First-principles data

reaction Sc(MeCp)* → Sc(cyclo[C(CH2)CHCHCHCH])* + H* on Al/Sc-terminated Al3Sc(111); harmonic transition-state theory on optB88-vdW//rev-vdW-DF2 (remark: the same calculation in rev-vdW-DF2 missed its lab check on barriers; the barrier may be too low, as DFT didn't follow the whole path); decadic logarithm of the forward rate coefficient in s⁻¹ at 200 °C: 3.3; decadic logarithm of the forward rate coefficient in s⁻¹ at 300 °C: 4.9; decadic logarithm of the forward rate coefficient in s⁻¹ at 400 °C: 6.1; lg(k_rev/s⁻¹) at 300 °C, site-normalised, unit coverages: 6.8
the gas-phase dissociative electron attachment e⁻ + Al(allyl)Me2 → AlMe2 + allyl⁻; CCSD(T)//ωB97X-D3(BJ) (remark: not checked against measurements); 0 K thermochemical threshold energy: 2.49 eV
near-interfacial V_O in an amorphous HfO2/InGaZn4O7 bilayer, both layers amorphous, 0.1 Å into the amorphous InGaZn4O7 from interface 2, total charge +2, reaction: H in the O vacancy + H on a nearby anion → the vacancy + H2; HISS + transition-state theory with a kT/h prefactor (remark: one path at one site in one model; not checked against measurements); base-10 logarithm of the zero-point-corrected forward rate in s⁻¹ at 125 °C: -0.3; base-10 logarithm of the zero-point-corrected forward rate in s⁻¹ at 400 °C: 5.3
substrate-free ZrO2 film 5 cation layers thick, cut parallel to the (111) plane of the non-polar Pbcn crystal, indexed with a = 5.0 Å, b = 5.6 Å, c = 5.2 Å, no adsorbates; r2SCAN+rVV10 (remark: not checked against measurements); parent-crystal ΔE vs. bulk monoclinic (P21/c): 142.5 meV per cation